Simulation summary

[r²SCAN] MgAuGa5 [P4/mmm]: (ρλ)_max (worst transport axis) = 9.66 ×10⁻¹⁶ Ω m²
[r²SCAN] Cu3Al [P4/mmm]: (ρλ)_max (worst transport axis) = 7.82 ×10⁻¹⁶ Ω m²